DFT results

PBEsol gives Ga3B4N6As (space group R3m, no. 160) a volume per atom of 9.3 A^3/atom. r2SCAN gives NiCoRu6Mo4 (space group Cm, no. 8) (+1.5% uniaxial strain along [001]) an electronic DOS in a window of about ±0.4 eV centered on the Fermi energy of 0.998 states/eV per atom, a strain energy per atom of 2.735 meV/atom and a tension-positive uniaxial stress of 4.342 GPa. PBEsol predicts that Ra2SH2 (space group I4/mmm) has an E_f of -1.00 eV atom⁻¹. EAM (force field) gives AlPdNi2 (space group P4/mmm, no. 123) a Voigt–Reuss–Hill shear modulus of 35.75 GPa, a Young's modulus E in the Hill approximation of 95.85 GPa, an elastic modulus C11 of 128.3 GPa, an elastic modulus C12 of 78.66 GPa, an elastic modulus C13 of 91.19 GPa and an elastic modulus C33 of 124.5 GPa. r2SCAN predicts that AlCu9NiCo (space group P3m1, no. 156) has a magnetization M of 0.15 μB per atom. HSEsol predicts that C3Si2 (space group Imma, no. 74) has a calculated band gap of 0.00 eV. r2SCAN gives Al10MgO16 (space group R3m, no. 160) (+1.6% uniaxial strain along [1-100]) a volume per atom of 9.3 A^3/atom. HSE06 predicts that K2GeBr4 (space group I4/mmm) has a volume per atom of 35.9 A^3/atom. evGW@r²SCAN predicts that Hf2La2SiO9 (space group C2/m, no. 12) (on the lattice of La2Ti2SiO9) has a calculated E_g (direct) of 6.785 eV. r2SCAN predicts that In2GeS4 (space group I-4m2, no. 119) (at 8 GPa) has a relative change in volume ΔV/V_0 of -9.685 %. RPA@r²SCAN predicts that WZrSe4 (space group Cmm2) has an E_f of -0.86 eV atom⁻¹. rVV10 predicts that C8H2I4O4 (space group C2/m) (at 4.5 GPa) has a conduction-band effective mass of 1.02 m₀. PBEsol+DMFT predicts that Al3TiZr4 (space group Fmmm, no. 69) has a maximum dynamically screened moment of a d shell in the paramagnetic state of 0.609 μ_B, a largest instantaneous d-shell moment m_inst of 1.716 μ_B and a ratio of the quasiparticle effective mass to the band mass of 1.218. rev-vdW-DF2 predicts that Nb2MoS2Se4 (space group P3m1) (-1.2% uniaxial strain along [11-20]) has an electronic DOS in a window of about ±0.2 eV centered on the Fermi energy of 0.609 states/eV per atom, a strain energy per atom of 1.516 meV/atom and a tension-positive uniaxial stress of -1.714 GPa. WC gives SrNa4CS (space group P-6m2, no. 187) an electronic DOS in a window of about ±0.2 eV centered on the Fermi energy of 0.221 states/eV per atom. PBEsol gives Al7P5As2 (space group I-4m2, no. 119) a hole effective mass (harmonic mean over directions) of 0.337 m₀.